Simulation summary

Crystal & Space group & Theory & Result \\
\hline
Eu(HF2)2 & Fddd & DFT-r2SCAN & avg. Bader vol. (Eu) 18.2 Å3; avg. Bader vol. (H) 0.9 Å3; avg. Bader vol. (F) 16.7 Å3 \\
MgPd2Si & Pnma, No. 62 & DFT-r2SCAN & avg. Bader vol. (Mg) 6.0 Å3; avg. Bader vol. (Pd) 21.2 Å3; avg. Bader vol. (Si) 14.1 Å3 \\
C12H16O2 & P21/c, No. 14 & r2SCAN+rVV10 & avg. Bader vol. (C) 7.9 Å3; avg. Bader vol. (H) 6.2 Å3; avg. Bader vol. (O) 17.5 Å3 \\
YAuGe & P-62m, No. 189 & DFT-r2SCAN & avg. Bader vol. (Y) 15.3 Å3; avg. Bader vol. (Au) 24.5 Å3; avg. Bader vol. (Ge) 21.4 Å3 \\
Ba6Mg5In & Immm, No. 71 & DFT-r2SCAN & avg. Bader vol. (Ba) 35.6 Å3; avg. Bader vol. (Mg) 45.6 Å3; avg. Bader vol. (In) 53.3 Å3 \\
Zn4BeS5 & I-4m2 & DFT-r2SCAN & avg. Bader vol. (Zn) 12.9 Å3; avg. Bader vol. (Be) 2.2 Å3; avg. Bader vol. (S) 26.2 Å3 \\
ScHf2Ni3 & P4/mmm & DFT-r2SCAN & avg. Bader vol. (Sc) 11.6 Å3; avg. Bader vol. (Hf) 13.8 Å3; avg. Bader vol. (Ni) 18.8 Å3 \\
Ba2SeO5 & I4mm & DFT-r2SCAN & avg. Bader vol. (Ba) 24.5 Å3; avg. Bader vol. (Se) 8.0 Å3; avg. Bader vol. (O) 15.3 Å3 \\
Ca3SeF3 & R-3 & DFT-r2SCAN & avg. Bader vol. (Ca) 14.0 Å3; avg. Bader vol. (Se) 36.0 Å3; avg. Bader vol. (F) 15.7 Å3 \\
PbMgPuO6 & P-31c & DFT-r2SCAN & avg. Bader vol. (Pb) 17.1 Å3; avg. Bader vol. (Mg) 4.7 Å3; avg. Bader vol. (Pu) 13.1 Å3; avg. Bader vol. (O) 14.3 Å3 \\
TiNbGaAl & Pmmm & DFT-r2SCAN & avg. Bader vol. (Ti) 11.2 Å3; avg. Bader vol. (Nb) 18.5 Å3; avg. Bader vol. (Ga) 19.8 Å3; avg. Bader vol. (Al) 14.5 Å3 \\
RhCmO3 & Pnma & DFT-r2SCAN & avg. Bader vol. (Rh) 11.6 Å3; ⟨V_Bader⟩(Cm) 15.9 Å3; avg. Bader vol. (O) 10.9 Å3 \\
CeAuGe & P63mc, No. 186 & DFT-r2SCAN & avg. Bader vol. (Ce) 21.1 Å3; avg. Bader vol. (Au) 26.0 Å3; avg. Bader vol. (Ge) 22.5 Å3 \\
Sb5Se5S2 & C2/m, No. 12 & r2SCAN+rVV10 & avg. Bader vol. (Sb) 23.5 Å3; avg. Bader vol. (Se) 30.4 Å3; avg. Bader vol. (S) 27.5 Å3 \\
C28H26FeN4O18 & P-1 & r2SCAN+rVV10 & avg. Bader vol. (N) 13.1 Å3; avg. Bader vol. (H) 3.8 Å3; avg. Bader vol. (Fe) 8.3 Å3; avg. Bader vol. (C) 8.2 Å3; avg. Bader vol. (O) 16.1 Å3 \\
KAmSe2 & R-3m, No. 166 & r2SCAN+rVV10 & avg. Bader vol. (K) 21.5 Å3; avg. Bader vol. (Am) 21.5 Å3; avg. Bader vol. (Se) 38.3 Å3 \\
Nb6InSn & Pm-3 & DFT-r2SCAN & avg. Bader vol. (Nb) 17.7 Å3; avg. Bader vol. (In) 20.8 Å3; avg. Bader vol. (Sn) 22.2 Å3 \\
PdBi2 & Fm-3m, No. 225 & r2SCAN+rVV10 & avg. Bader vol. (Pd) 20.9 Å3; avg. Bader vol. (Bi) 28.4 Å3 \\
CsTlNpBr6 & P-31c, No. 163 & r2SCAN+U & avg. Bader vol. (Cs) 41.2 Å3; avg. Bader vol. (Tl) 35.2 Å3; avg. Bader vol. (Np) 19.7 Å3; avg. Bader vol. (Br) 42.1 Å3 \\
Tm5Zr3Ni16As12 & P-62m, No. 189 & DFT-r2SCAN & avg. Bader vol. (Tm) 14.8 Å3; avg. Bader vol. (Zr) 13.0 Å3; avg. Bader vol. (Ni) 12.7 Å3; avg. Bader vol. (As) 18.3 Å3 \\
MgPd5Ag4 & P4/mmm, No. 123 & DFT-r2SCAN & avg. Bader vol. (Mg) 5.4 Å3; avg. Bader vol. (Pd) 18.2 Å3; avg. Bader vol. (Ag) 15.9 Å3 \\
Tl4CaPu3O12 & Im-3m, No. 229 & r2SCAN+U & avg. Bader vol. (Tl) 25.2 Å3; avg. Bader vol. (Ca) 12.2 Å3; avg. Bader vol. (Pu) 13.6 Å3; avg. Bader vol. (O) 13.8 Å3 \\
HfZrCO & R3m, No. 160 & DFT-r2SCAN & avg. Bader vol. (Hf) 11.6 Å3; avg. Bader vol. (Zr) 12.3 Å3; avg. Bader vol. (C) 13.5 Å3; avg. Bader vol. (O) 12.3 Å3 \\
Ba5Nb5O14 & P2/m, No. 10 & DFT-r2SCAN & avg. Bader vol. (Ba) 21.7 Å3; avg. Bader vol. (Nb) 11.9 Å3; avg. Bader vol. (O) 12.6 Å3 \\
Na4Si2Se5 & P-1, No. 2 & DFT-r2SCAN & avg. Bader vol. (Na) 10.0 Å3; avg. Bader vol. (Si) 11.1 Å3; avg. Bader vol. (Se) 41.2 Å3 \\
CaMgPtGa & Amm2, No. 38 & DFT-r2SCAN & avg. Bader vol. (Ca) 14.5 Å3; avg. Bader vol. (Mg) 8.5 Å3; avg. Bader vol. (Pt) 35.2 Å3; avg. Bader vol. (Ga) 24.7 Å3 \\
Ba3Cu4Zn2 & C2/m, No. 12 & DFT-r2SCAN & avg. Bader vol. (Ba) 31.0 Å3; avg. Bader vol. (Cu) 22.6 Å3; avg. Bader vol. (Zn) 22.5 Å3 \\
calcium ferrite-type NaTi2O4 & - & r2SCAN+U & avg. Bader vol. (Na) 7.5 Å3; avg. Bader vol. (Ti) 7.4 Å3; avg. Bader vol. (O) 12.8 Å3 \\
CuMgGeO4 & Imma, No. 74 & r2SCAN+U & avg. Bader vol. (Cu) 9.1 Å3; avg. Bader vol. (Mg) 5.3 Å3; avg. Bader vol. (Ge) 6.1 Å3; avg. Bader vol. (O) 13.1 Å3 \\
YbPtP & P-6m2, No. 187 & DFT-r2SCAN & avg. Bader vol. (Yb) 15.0 Å3; avg. Bader vol. (Pt) 23.2 Å3; avg. Bader vol. (P) 19.2 Å3 \\
YbSiF7 & P21 & DFT-r2SCAN & avg. Bader vol. (Yb) 11.6 Å3; avg. Bader vol. (Si) 2.3 Å3; avg. Bader vol. (F) 13.2 Å3 \\
K2ZnGeO4 & Pca21, No. 29 & DFT-r2SCAN & avg. Bader vol. (K) 18.6 Å3; avg. Bader vol. (Zn) 11.0 Å3; avg. Bader vol. (Ge) 8.0 Å3; avg. Bader vol. (O) 16.3 Å3 \\